Formula & Space group & Functional & Result \\
\hline
Cs₂Au₂SnS₄ & Fddd, No. 70 & r2SCAN+rVV10 & principal component of the electric field gradient at the cesium site -3.15 ×10²¹ V/m²; EFG asymmetry (Cs) 0.41; magnitude of C_Q(Cs) 0.261 MHz; frequency of the uppermost Cs NQR line 0.055 MHz; principal component of the electric field gradient at the tin site 6.11 ×10²¹ V/m²; EFG asymmetry (Sn) 0.37 \\
Y₃Mg₄S₈ & C2/m, No. 12 & r2SCAN & elastic modulus c44 35.3 GPa; elastic modulus c55 37.4 GPa; elastic modulus c66 40.8 GPa; elastic modulus c15 1.8 GPa; elastic modulus c25 -0.8 GPa; elastic modulus c35 1.9 GPa \\